Computed values

Formula, Space group, System, Theory, Remark, Result, experiment
trigonal Pd2IrTe6 (10-10) surface, "P-31m, trigonal", slab thickness = 6.2 Å, DFT-LDA, -, work function 5.28 eV, -
orthorhombic NbTiO4 (100) surface, "Pmma, orthorhombic", slab thickness = 3.9 Å, PBEsol+DMFT, -, largest lasting moment of a d shell in the paramagnet 0.494 μB; largest instantaneous moment of a d shell 1.488 μB, -
monoclinic Sn5GeSi5C, "Cm, monoclinic", -, r²SCAN, -, energy of formation 0.33 eV per atom, -
Ca2La2Ru, P2/m, "Ir substituting for Ru, 1 in 6", MS-PBEl, -, density of states within about 0.4 eV of the Fermi level 0.925 states/eV per atom, -
rhombohedral Al2GaIn4As7, "R3m, rhombohedral", "Vac_In⁰ (site 3 of 4), 42-atom cell, μi = μi(pure element)", r²SCAN+D4, doubtful: it includes the strain energy of another functional's geometry, defect formation energy 3.54 eV, -
monoclinic Zn2Ge2TeSe, "Pm, monoclinic", -, GGA-PBEsol, -, density of states within about 0.4 eV of the Fermi level 0.364 states/eV per atom; energy of mixing from ZnGeTe and ZnGeSe in the P3m1 structure 9.804 meV/atom, -
Ti5WCo4, P4/mmm, -, r²SCAN+rVV10, -, density of states within about 0.2 eV of the Fermi level 0.965 states/eV per atom, -
rhombohedral LaFeO3 (lanthanum orthoferrite), "R-3c, rhombohedral", -, r²SCAN, -, density of states within about 0.2 eV of the Fermi level 0.326 states/eV per atom; spin polarisation near the Fermi level -44.29 %; largest spin moment on one atom 3.530 μB, LaFeO3 (Pnma): ordered moment 4.6 μB (for Fe)